Compound  Space group  System  Method  Result
Pd8As2P(1 0 0) surface  C2/m, No. 12  t_film = 13.5 Å  optB88-vdW  D(E) averaged from about 0.2 eV below to about 0.2 eV above E_F 0.469 states/eV per atom
Au5Sn4  I4/m  -  HSE06  D(E) averaged from about 0.2 eV below to about 0.2 eV above E_F 0.353 states/eV per atom
CuO2Br(11-20) surface  R-3m, No. 166  t_film = 4.7 Å  HSE06  D(E) averaged from about 0.2 eV below to about 0.2 eV above E_F 0.130 states/eV per atom; spin polarization near the Fermi level 90.72 %; maximum atom-resolved spin moment 0.950 μB
MgZr2Au3  -  film with its surfaces parallel to the (101) planes, ~12 Å slab cut parallel to {301} of the tetragonal parent structure, with Hg occupying the outermost Au sites  HSE06  D(E) averaged from about 0.2 eV below to about 0.2 eV above E_F 0.624 states/eV per atom
Y6In3O2(1 0 1) surface  I4/mmm, No. 139  t_film = 4.6 Å  HSE06  D(E) averaged from about 0.2 eV below to about 0.2 eV above E_F 0.418 states/eV per atom
Y4InSe3(1 0 0) surface  I4/mmm, No. 139  t_film = 14.5 Å  HSE06  D(E) averaged from about 0.2 eV below to about 0.2 eV above E_F 0.252 states/eV per atom
Ba3Al4  Immm  (010) surface, 12.7 Å film  LDA  D(E) averaged from about 0.2 eV below to about 0.2 eV above E_F 0.758 states/eV per atom
ZrTiMn4  -  film with its surfaces parallel to the (10-10) planes, around 12 Å in thickness  HSE06  D(E) averaged from about 0.2 eV below to about 0.2 eV above E_F 0.598 states/eV per atom